| Compound | Symmetry | Method | Remark | Mixing energy relative to Ag2B2S3Se and Ag2B2Te3Se in the C2 structure [meV atom⁻¹] |
|---|---|---|---|---|
| Ag2B2TeS2Se | C2 | PBEsol | doubtful: the cell and its end members may not have kept one structure | -1.008 |